Computed values

| Crystal | Space group | System | Method | Remark | Result |
|---|---|---|---|---|---|
| aqueous half-reaction [Pd(OH)2(H2O)4]²⁺ + 2 e⁻ ⇌ [Pd(OH)2(H2O)2] + 2 H2O | - | - | DLPNO-CCSD(T)/CBS//B3LYP-D4 plus ωB97M-V/SMD solvation with no outer waters and a literature proton hydration energy | the same calculation in ωB97M-V/SMD missed its lab check; the method's mean absolute error on like measurements is 0.29 V | E° vs SHE 1.73 V |
| W(110), with half a layer of O in threefold hollows (2×1) | - | HfCl4 adsorbed, 1.13 nm² cell | r2SCAN+rVV10 | - | minimum Hf(molecule)–O(surface) distance 2.07 Å; minimum Cl(molecule)–W(surface) distance 2.53 Å; maximum Hf-Cl bond elongation upon adsorption 20 %; net Bader charge of the adsorbed molecule -0.02 e |
| La on Zr's site in a stack of orthorhombic Hf0.5Zr0.5O2 between W(001) electrodes with 6.0 more O per nm² | - | interface 1, orthorhombic Hf0.5Zr0.5O2 side, 8.0 Å from the electrode's outermost atomic plane, site with 7 bonds to O, sheet density 7.5×10¹³ cm⁻² | r2SCAN | one site in one model; not checked against measurements | formation energy E_form at the metal electrode's Fermi level (chemical potentials from dhcp La and hcp Zr) 0.82 eV |
| PhSH adsorbed on Si(100)-(2×1), with one H on each dimer atom | - | coverage 0.85 per nm², intact | RPBE-D3//r2SCAN+rVV10 | not checked against measurements | adsorbate binding energy Eb (more negative = stronger binding) -0.40 eV |
| monoclinic HfO2 | #14 | lithium-on-hafnium substitution, charge state -3, free-carrier scattering neglected, defect concentration 1 × 10²⁰ cm⁻³, T = 300 K, RTA | PBEsol (partly with r2SCAN force constants) + T-matrix and Boltzmann transport | the same calculation in r2SCAN missed its lab check on dopants that give free carriers; the defect's scattering is probably a little low; the host's anharmonic force constants fit less well than usual; rough, as an atom is too loosely held to be harmonic | 50% accumulation frequency of the lattice thermal conductivity 2.0 THz; Λph at 50% cumulative κph 29 nm |
| the gas-phase oxidative addition Rh(CH2CHCH2)(CO)2 + NH3 → RhH(CH2CHCH2)(NH2)(CO)2 | - | - | transition-state theory with Eckart tunneling on CCSD(T)//ωB97X-D3(BJ) | the same calculation in ωB97M-V missed its lab check on rates; may be far slower at low pressure; its basis overbinds saddles with such heavy atoms, so the barrier is probably too low | log10 of the high-pressure-limit rate constant (cm³ molecule⁻¹ s⁻¹) at 100 °C -36.5; log10 of the high-pressure-limit rate constant (cm³ molecule⁻¹ s⁻¹) at 200 °C -31.6; log10 of the high-pressure-limit rate constant (cm³ molecule⁻¹ s⁻¹) at 300 °C -28.4; log10 of the high-pressure-limit rate constant (cm³ molecule⁻¹ s⁻¹) at 400 °C -26.1 |
| arsenic dangling-bond site (2 Ga + 1 In back bonds) with extra H near the interface that Al2O3 forms with the (110) surface of In0.5Ga0.5As | - | 0.6 Å into the In0.5Ga0.5As from interface 1, its upper (110) face against Al2O3 | HSE06 | one site in one model; the defect moves or rebonds away from this site; a lower structure may be missing; not checked against measurements | binding energy (positive if bound) relative to interstitial H 8.0 Å into the In0.5Ga0.5As (Fermi level at the VBM of In0.5Ga0.5As) 0.55 eV; binding energy (positive if bound) relative to interstitial H 8.0 Å into the In0.5Ga0.5As (Fermi level at mid-gap of In0.5Ga0.5As) 0.55 eV; binding energy (positive if bound) relative to interstitial H 8.0 Å into the In0.5Ga0.5As (Fermi level at the CBM of In0.5Ga0.5As) 0.55 eV |
| zinc-blende SiC | - | titanium-on-carbon substitution, relaxed off-site Ti, interstitial–vacancy-like configuration, defect charge +2 | r2SCAN + T-matrix | not checked against measurements; the defect's scattering is probably a little low; a weak resonance can come from the cell's size | frequency of resonant phonon scattering 5.5 THz |
| bare (001) surface of C54-TiSi2 | - | C atom (bonded to H, N and C, and to Si of the surface) of intact adsorbed pyrrole, adsorption density 0.64 nm⁻² | RPBE ΔSCF on r2SCAN+rVV10 geometries | its lab check passed, but had no case like this; the thin slab distorts; the surface is metastable, as it has a lower form | C 1s core-electron binding energy (CEBE) from EF on a scale anchored to one measured line 285.18 eV |
| antiparallel bilayer of MoSe2 on WSe2 midway between AbA BaB and AbA CbC stacking | - | stacking labeled bottom to top, anions in uppercase, strained to a common lattice constant, applied out-of-plane field D/ε0, positive upward, fixed atomic positions | r2SCAN+rVV10 | not checked against measurements | energy relative to AbA BaB stacking at -2 V/nm 23.12 meV per unit cell; energy relative to AbA BaB stacking at -1 V/nm 23.11 meV per unit cell; energy relative to AbA BaB stacking at -0.4 V/nm 23.10 meV per unit cell; energy relative to AbA BaB stacking at 0 V/nm 23.10 meV per unit cell; energy relative to AbA BaB stacking at 0.4 V/nm 23.09 meV per unit cell; energy relative to AbA BaB stacking at 1 V/nm 23.07 meV per unit cell |
| the second transition state in the aqueous oxidation of the Ga-P bond of GaCl2(H2O)-PH2 (a cluster model of GaP) by Br2 | - | 3 further explicit waters, etchant at 1 mol/L, multistep oxidation; at this point: Ga-P breaks | ωB97M-V/SMD//B3LYP-D4 | - | Wiberg bond order (WBO) of the gallium–phosphorus bond to the leaving group 0.23; q_IAO(central Ga) 1.01 e; leaving P atom charge (IAO) 0.33 e |
| HfZrO4 | #7 | oxygen monovacancy, polar orthorhombic phase, Hf and Zr in alternate (001) planes, charge -1, spin 1/2, on the O site with 2 Hf and 2 Zr at a mean 2.19 Å, about C1 symmetry, nucleus: Hf with 6 O at 2.05 to 2.21 Å, 3.26 Å from the atom with the most spin | PBEsol on HSE06 geometries | hardly checked against measurements for such a metal; the isotropic part lacks core polarization | ¹⁷⁷Hf Fermi contact hyperfine interaction 1.55 MHz; ¹⁷⁷Hf anisotropic hyperfine parameter b (A∥ = a + 2b) 3.87 MHz |
| TiF2⁻ + H dissociation channel of electron attachment to an isolated TiHF2 molecule | - | - | r2SCAN-D4//ωB97X-D3(BJ) | not checked against measurements | thermochemical onset at 0 K 1.93 eV |
| threefold-coordinated N with a dangling bond (bonded to two Si and one Ga) near Si3N4/GaN interfaces on polar GaN faces | - | 1.1 Å into the amorphous Si3N4 from interface 1, the Ga face, (0001), of GaN against Si3N4, total charge 0, reaction: N• + H2 → N-H + H | RPBE | one path at one site in one model; the released atom ends up bonded, not free; not checked against measurements | forward activation energy 0.21 eV |
| underdense amorphous InGaZnO4 of density 4.75 g/cm³ | - | Ga atom (bonded to 4 O; 3.81 Å from the defect) at interstitial H (charge -1; as a hydroxyl; nearest metals Ga at 2.3 Å, In at 2.6 Å, Zn at 3.0 Å, Ga at 3.1 Å and In at 3.1 Å) | HSE06 on r2SCAN geometries | such values missed their lab check; a learned potential made the glass; metals trap two of the electrons, and in HSE06 such forms are almost never as stable as charge +1 | nuclear quadrupole coupling constant C_Q of ⁷¹Ga 15.8 MHz |
| amorphous InZnO_x (In/Zn = 1/3) | - | O atom (bonded to 2 In and 1 Zn; 3.08 Å from the defect) at an O vacancy holding one H (charge -1; as H on metal; the missing O was bonded to 1 In and 3 Zn; nearest metals Zn at 1.5 Å, Zn at 1.7 Å, Zn at 1.8 Å, Zn at 2.6 Å and Zn at 2.9 Å) | r2SCAN | such values missed their lab check; a learned potential made the glass; metals trap two of the electrons, and in HSE06 such forms are almost never as stable as charge +1 | ¹⁷O quadrupole coupling constant (C_Q) 4.89 MHz; quadrupolar asymmetry 0.29 |
| gaseous PtO3⁺ | - | doublet, cation of: platinum trioxide | ωB97X-D3(BJ) | - | harmonic normal-mode frequency no. 1 of 6 counted from the lowest 211 1/cm; harmonic normal-mode frequency no. 2 of 6 counted from the lowest 227 1/cm; harmonic normal-mode frequency no. 3 of 6 counted from the lowest 263 1/cm; harmonic normal-mode frequency no. 4 of 6 counted from the lowest 719 1/cm; harmonic normal-mode frequency no. 5 of 6 counted from the lowest 800 1/cm; harmonic normal-mode frequency no. 6 of 6 counted from the lowest 849 1/cm |
| nitrided SiO2 on Si(001) | - | N atom (bonded to 3 Si at 1.72 to 1.80 Å; 3.5 Å from the defect's centre; 0.4 Å into the amorphous SiO2 from the interface) at a Si dangling bond (backed by three Si) (charge 0; spin moment 1 μB; 1.4 Å into the Si from the interface) in a stack | HSE06 | one small model of the interface | nitrogen partial atomic charge (IAO scheme, ground state) -1.09 e |
| bare TiN(100) surface | - | reaction Mo(PhEt)2 → C16H19Mo* + H* (by C-H scission, on the surface's metal atoms; Mo(PhEt)2 = bis(ethylbenzene)molybdenum) at a full inhibitor layer of butanethiol (bound by BuSH → C4H9S* + ½ H2; 5.6 per nm²), less one molecule per cell,, 1.78 nm² supercell, gas pressure 10 Pa | transition-state theory on optB88-vdW//r2SCAN+rVV10 | not checked against measurements; a structure isn't fully relaxed; from a constrained structure, not a true saddle; its electronic state is in doubt; the reference layer relaxed to a lower form; with estimated vibrations | log10 k_fwd (k_fwd in s⁻¹, adsorbed reactant) at 250 °C -19.5 |
| Mo2GaC MAX phase | - | structure optimized with r2SCAN | LAK | - | ballistic conductance per unit area across the (0001) plane 0.519 ×10¹⁵ S/m²; ballistic conductance per unit area across the (10-10) plane 0.884 ×10¹⁵ S/m²; ballistic conductance per unit area across the (11-20) plane 0.885 ×10¹⁵ S/m²; ballistic conductance per unit area across the (10-11) plane 0.875 ×10¹⁵ S/m² |
| reaction Al(dmap)(CH3)2* → Al(CH3)2* + dmap* on Al/Ni-terminated NiAl(110) | - | dmap: 1-dimethylamino-2-propoxide | harmonic transition-state theory on optB88-vdW//rev-vdW-DF2 | the same calculation in rev-vdW-DF2 missed its lab check on barriers; DFT didn't follow the whole path | log10 of the forward rate constant in s⁻¹ at 200 °C 0.2; log10 of the forward rate constant in s⁻¹ at 300 °C 2.6; log10 of the forward rate constant in s⁻¹ at 400 °C 4.4; log10 of the site-normalized backward rate constant in s⁻¹ at unit coverages, 300 °C 5.1; log10 of the reactive uptake coefficient per gas-surface collision at T = 300 °C -2.5 |
| OH-terminated amorphous SiO2 (4.1 OH nm⁻²) | - | tetrakis(dimethylamido)titanium adsorbed on a full inhibitor layer of acetic acid (bound by AcOH + OH* → C2H3O2* + H2O; 3.4 per nm²), less one molecule per cell,, 1.45 nm² periodic slab model | transition-state theory on r2SCAN+rVV10 | not checked against measurements; one patch of a glass that a learned potential made; the slab has a lower form; with estimated vibrations | Arrhenius activation energy Ea,des for desorption of the intact molecule, T = 250 °C 0.70 eV; log10 of the prefactor of molecular desorption in s⁻¹ at 250 °C 18.8; log10 of the rate constant for non-dissociative desorption in s⁻¹ at 150 °C 10.5; log10 of the rate constant for non-dissociative desorption in s⁻¹ at 250 °C 12.1 |
| formation of Al(N(CH3)2)* and F* from Al(N(CH3)2)F* on the IrAl(110) surface terminated by aluminum and iridium | - | - | rev-vdW-DF2 | - | Al-F bond length in the transition state (breaking bond) 2.47 Å; magnitude of the imaginary frequency at the transition state in the rigid-slab approximation 144 1/cm; net Bader charge of the adsorbate at the transition state 0.34 e; ZPE(TS) − ZPE(reactant state) -0.04 eV |
| gas-phase reaction GaH2(SiMe3) → GaH + SiHMe3 | - | - | transition-state theory on CCSD(T)//PBE0-D3(BJ) | not checked against measurements | base-10 logarithm of the high-pressure limiting rate constant (in s⁻¹) at 200 °C -2.7; base-10 logarithm of the high-pressure limiting rate constant (in s⁻¹) at 300 °C -0.1; base-10 logarithm of the high-pressure limiting rate constant (in s⁻¹) at 400 °C 1.8 |
| the reaction H2O* + Br* → HBr* + OH* on Mo(110) | - | - | rev-vdW-DF2 | - | O-H bond length in the transition state (breaking bond) 1.88 Å; H-Br bond length in the transition state (forming bond) 1.47 Å; magnitude of the imaginary frequency at the transition state in the rigid-slab approximation 110 1/cm; net Bader charge of the adsorbate at the transition state -0.64 e; ZPE(TS) − ZPE(reactant state) -0.14 eV |
| SiH2OC(CH3)(CHC(CH3)(O))/IrSi(011) (Si-terminated, cell axes b < a < c) | - | - | r2SCAN+rVV10//rev-vdW-DF2 | the same calculation in rev-vdW-DF2 missed its lab check; some starts fell apart, so it may be short-lived | formation energy relative to CH4(g), H2O(g), SiH4(g) and H2(g) 1.74 eV |
| LuPdIn | #189 | - | r2SCAN | not checked against measurements | fraction of the Fermi surface area on open sheets 82 %; fraction of the total Fermi surface area in closed hole pockets 13 %; closed electron pockets, proportion of FS area 6 % |
| Nb | #229 | isolated [111] nanowire with a diameter of 0.49 nm, made, 3-atom repeat unit, axial transport at 300 K | PBEsol + non-self-consistent spin-orbit coupling on rescaled r2SCAN geometries | not checked against measurements; functionals differ widely on its moments | ballistic-limit conductance (chemical potential shift Δμ = -0.2 eV) 3.57 G₀; ballistic-limit conductance (chemical potential shift Δμ = -0.1 eV) 3.13 G₀; ballistic-limit conductance (chemical potential shift Δμ = +0.1 eV) 4.72 G₀; ballistic-limit conductance (chemical potential shift Δμ = +0.2 eV) 3.39 G₀ |
| O interstitial near the SiO2/Si3N4 interface | - | depth of 1.9 Å in amorphous SiO2 from interface 1, 2 Si neighbor(s) in charge state +2, 2 Si neighbor(s) in charge state -2 | HSE06 | one site in one model; this method missed its lab check | A_iso(17O) of the atom with the highest spin population, q = -1 -46.3 MHz |
| H interstitial in 2:1:2 (In:Ga:Zn) amorphous In-Ga-Zn oxide | - | 161-atom model no. 2, EF = E_CBM, chemical potential from ½H2 | HISS | a learned potential made the glass; the activation energy is too high, to judge by measurements; the highest saddle's energy is only estimated | sum of the lowest formation energy and the long-range migration barrier, charge +1 0.52 eV |
| gaseous Se(vinyl)2 | - | name: divinylselenium | ωB97M-V without VV10//ωB97X-D3(BJ) | - | molecular dipole moment 0.87 D |
| asymmetric 46.4° grain boundary (12 -11 5)/(16 -3 -5) (Σ29) in CsCl-type RuAl | - | - | r2SCAN + Landauer transport | this method missed its lab check on pure metals' clean boundaries | area-normalized resistance 1.26 fΩ m²; mean electron reflectance with the (12 -11 5) grain as the incident side 63.6 %; mean electron reflectance with the (16 -3 -5) grain as the incident side 62.0 %; areal Landauer conductance 0.4999 ×10¹⁵ S/m² |